{"compound": "C1 N1 Ti1 W1", "space_group": "#160", "method": "PBEsol", "density of states within about 0.2 eV of the Fermi energy [states/eV per atom]": 0.335, "average electron speed at the Fermi level [10⁵ m/s]": 6.225}
{"compound": "beta′-AgZn", "space_group": "Pm-3m", "method": "optB88-vdW", "density of states within about 0.2 eV of the Fermi energy [states/eV per atom]": 0.246, "average electron speed at the Fermi level [10⁵ m/s]": 14.77}
{"compound": "C1 N1 Nb1 Ta1", "space_group": "#156", "system": "+1% (0001) biaxial strain", "method": "MS2", "density of states within about 0.2 eV of the Fermi energy [states/eV per atom]": 0.424, "average electron speed at the Fermi level [10⁵ m/s]": 4.558}
{"compound": "niobium nitride (NbN)", "space_group": "#186", "method": "WC", "density of states within about 0.2 eV of the Fermi energy [states/eV per atom]": 0.293, "average electron speed at the Fermi level [10⁵ m/s]": 3.259}
{"compound": "In2 S2 Se1", "space_group": "#164", "method": "PBE+D3(BJ)", "density of states within about 0.2 eV of the Fermi energy [states/eV per atom]": 0.340}
{"compound": "Hf1 N2 Ti1", "space_group": "#187", "method": "LDA", "density of states within about 0.2 eV of the Fermi energy [states/eV per atom]": 0.255}
{"compound": "Ga1 Ni1 Zn2", "space_group": "#123", "method": "PBEsol", "density of states within about 0.2 eV of the Fermi energy [states/eV per atom]": 0.392}
{"compound": "Ge1 Si4 Sn3", "space_group": "#35", "system": "-0.8% (001) biaxial strain", "method": "revTPSS", "density of states within about 0.2 eV of the Fermi energy [states/eV per atom]": 0.050, "E_strain [meV atom⁻¹]": 1.069, "direction-averaged in-plane stress σip (positive for tension) [GPa]": -0.870}
{"compound": "Ge3 Pt1 Se3 Te1", "space_group": "#123", "method": "PBEsol", "density of states within about 0.2 eV of the Fermi energy [states/eV per atom]": 0.305}
{"compound": "Mn1 Ni4 Pt2 Ru1", "space_group": "#25", "method": "TPSS", "density of states within about 0.2 eV of the Fermi energy [states/eV per atom]": 1.065, "spin polarisation of the electronic states near the Fermi level [%]": -10.45, "largest atomic spin magnetic moment [Bohr magnetons]": 3.645}
{"compound": "Al1 C2 Mg1 Zr4", "space_group": "#187", "method": "PBE", "density of states within about 0.2 eV of the Fermi energy [states/eV per atom]": 0.619}
{"compound": "W3Re", "space_group": "R-3m", "method": "LDA", "density of states within about 0.2 eV of the Fermi energy [states/eV per atom]": 0.708, "average electron speed at the Fermi level [10⁵ m/s]": 6.698}
{"compound": "Hf2 N4 Ti1 Zr1", "space_group": "#12", "system": "+1.5% shear, axes [001] and [010]", "method": "r2SCAN", "density of states within about 0.2 eV of the Fermi energy [states/eV per atom]": 0.361, "E_strain [meV atom⁻¹]": 1.349, "shearing stress (τ) [GPa]": 2.555}
{"compound": "TiMoTe4", "space_group": "P-6m2", "system": "+4.5% shear strain between [11-20] and [0001]", "method": "r²SCAN+SOC", "density of states within about 0.2 eV of the Fermi energy [states/eV per atom]": 0.240}
{"compound": "SnTeO5", "space_group": "Amm2", "method": "rVV10", "remark": "doubtful", "density of states within about 0.2 eV of the Fermi energy [states/eV per atom]": 0.135}
{"compound": "Al3 Co2 Ti1", "space_group": "#164", "method": "PBE", "density of states within about 0.2 eV of the Fermi energy [states/eV per atom]": 0.866, "spin polarisation of the electronic states near the Fermi level [%]": -13.90, "largest atomic spin magnetic moment [Bohr magnetons]": 0.612}
{"compound": "Cr2 Si1", "space_group": "#164", "method": "PBE", "remark": "doubtful", "density of states within about 0.2 eV of the Fermi energy [states/eV per atom]": 0.744, "spin polarisation of the electronic states near the Fermi level [%]": -36.93, "largest atomic spin magnetic moment [Bohr magnetons]": 1.568}
{"compound": "C5 Si3 W2", "space_group": "#119", "method": "PBEsol", "remark": "doubtful: the average over energy may be far from the value at the Fermi level itself, and can even change the other way", "density of states within about 0.2 eV of the Fermi energy [states/eV per atom]": 0.328}
{"compound": "Bi1 In1 Sb2 Te6", "space_group": "#160", "method": "LDA", "density of states within about 0.2 eV of the Fermi energy [states/eV per atom]": 0.077}
{"compound": "Cu1 Rh2", "space_group": "#140", "system": "+0.5% (100) biaxial strain", "method": "PBE", "density of states within about 0.2 eV of the Fermi energy [states/eV per atom]": 1.380, "spin polarisation of the electronic states near the Fermi level [%]": -14.41, "largest atomic spin magnetic moment [Bohr magnetons]": 0.845, "E_strain [meV atom⁻¹]": 0.169, "direction-averaged in-plane stress σip (positive for tension) [GPa]": 0.371}
{"compound": "I2 La2 Te1", "system": "atomically thin sheet", "method": "PW91", "density of states within about 0.2 eV of the Fermi energy [states/eV per atom]": 0.403}
{"compound": "Nb2Mo4IrPt", "space_group": "Pm", "system": "+0.8% uniaxial strain along [010]", "method": "PBEsol", "density of states within about 0.2 eV of the Fermi energy [states/eV per atom]": 1.125}
{"compound": "C2 Nb1 Si1", "space_group": "#156", "method": "PBE", "density of states within about 0.2 eV of the Fermi energy [states/eV per atom]": 0.598, "average electron speed at the Fermi level [10⁵ m/s]": 2.961, "Drude ħω_p (rms average over x, y and z) [eV]": 3.962, "basal-plane Drude plasma energy ħω_p [eV]": 3.742, "intraband plasma energy for polarisation parallel to the c axis [eV]": 4.369, "orientationally averaged ρλ figure of merit [10⁻¹⁶ Ω m²]": 10.60}
{"compound": "Re2 S2 Se1 Te1", "system": "atomically thin sheet", "method": "PBEsol", "density of states within about 0.2 eV of the Fermi energy [states/eV per atom]": 0.247}
{"compound": "Si4 Ti1 V1", "space_group": "#22", "system": "at a pressure of 3 GPa", "method": "PBEsol", "density of states within about 0.2 eV of the Fermi energy [states/eV per atom]": 0.321}
{"compound": "Mg2Cu5", "space_group": "I4/mmm", "method": "optB88-vdW", "density of states within about 0.2 eV of the Fermi energy [states/eV per atom]": 0.316}
{"compound": "Al1 As1 Bi1 Sb1", "space_group": "#160", "method": "WC", "density of states within about 0.2 eV of the Fermi energy [states/eV per atom]": 0.516, "average electron speed at the Fermi level [10⁵ m/s]": 9.668}
{"compound": "Cu3 Pd3 Sb2", "space_group": "#166", "system": "at a pressure of 4 GPa", "method": "PBEsol", "density of states within about 0.2 eV of the Fermi energy [states/eV per atom]": 0.375}
{"compound": "Ti2SiSn", "space_group": "Pmmm", "system": "on the lattice of Ti2SiGe", "method": "WC", "density of states within about 0.2 eV of the Fermi energy [states/eV per atom]": 0.599}
{"compound": "fluorite-type cobalt disilicide", "system": "-3% (001) biaxial strain", "method": "PBE", "density of states within about 0.2 eV of the Fermi energy [states/eV per atom]": 0.351, "average electron speed at the Fermi level [10⁵ m/s]": 7.140, "E_strain [meV atom⁻¹]": 14.78, "direction-averaged in-plane stress σip (positive for tension) [GPa]": -6.013}
{"compound": "TiMoN2", "space_group": "R-3m", "method": "r2SCAN", "density of states within about 0.2 eV of the Fermi energy [states/eV per atom]": 0.511, "average electron speed at the Fermi level [10⁵ m/s]": 5.495}
{"compound": "Nb3 Pb1", "space_group": "#221", "method": "r2SCAN", "remark": "doubtful: the k-mesh, or the interpolation on it, may be too coarse", "density of states within about 0.2 eV of the Fermi energy [states/eV per atom]": 0.931, "average electron speed at the Fermi level [10⁵ m/s]": 3.292}